Computed values

Compound, Space group, Case, Functional, Remark, Result
Tl2CdGeS4, I-42m, "(100) surface, 7.7 Å film", hybrid DFT (HSE06), -, calculated smallest direct gap 2.210 eV
BaMoF6, R-3m, "(11-20) surface, 3.7 Å film", DFT-PBEsol, -, net magnetic moment 0.25 μB per atom
InGa6As3Sb4, Imm2, "neutral Ga vacancy (site 4 of 6), 28-atom cell, from the pure elements", PET-OMAD-S (machine-learned potential), -, formation energy 3.02 eV
Sr5Ca, Pmmn, -, TASK, -, calculated band gap 0.00 eV
RbBa2TaO5, Immm, -, DFT-PBEsol, -, formation energy -2.78 eV per atom
Rb2WClBr5, I4mm, "neutral v_Br defect (site 1 of 2), 36-atom supercell, elemental reference states", rMS-RPBEl, doubtful: it includes the strain energy of another functional's geometry, formation energy 2.12 eV
TaRu3, C2/m, "neutral v_Ta defect, 32-site supercell, μ_Ta at the Ta-rich limit", DFT (r2SCAN), -, formation energy 4.41 eV
Yb5Si3, P63/mcm, -, HISS, -, density of states within about 0.4 eV of the Fermi level 0.748 states/eV per atom
P2S3, Pmn2_1, "2D form, 4-layer stack", HSE12s, -, calculated band gap 3.41 eV
stannite Cu2CdSnSe4, I-42m, -, hybrid DFT (HSE06), -, calculated gap between filled and empty levels 0.609 eV
ordered GaSe0.5S0.5, R3m, "neutral Se_Ga defect (next to 1 Ga and 3 Se), 28-atom supercell, elemental reference states", DFT (LDA), doubtful: it includes the strain energy of another functional's geometry, formation energy 3.10 eV
BaSbAsO6, P312, "neutral As_i defect, supercell size: 27 atoms", DFT (LDA), -, calculated widest gap near the Fermi level 2.101 eV; calculated gap between filled and empty levels 0.000 eV